With HSE12s, we obtain for Al1 Ga1 Mg1 in No. 107 a lowest zone-center optical phonon frequency (negative if imaginary) of 106.3 1/cm.

Calculations on Pd1 Ta2 in No. 139 with HSE06 yield a lowest zone-center optical phonon frequency (negative if imaginary) of 90.64 1/cm.

Calculations on As2 In4 P1 Sb1 in No. 121 with PET-OMat-S (machine-learned potential) yield an atomic volume of 30.4 Å^3/atom.

With PET-MAD-S 1.6 (machine-learned potential), we obtain for Cd4 S2 Se3 Zn1 in No. 160 a single-crystal elastic constant C44 of 14.95 GPa, a Hill-averaged Poisson ratio of 0.357, a v_L (polycrystal) of 3.838 km s⁻¹, a transverse acoustic velocity v_T in polycrystalline form of 1.808 km s⁻¹ and a Debye temperature derived from elastic moduli of 204.0 K.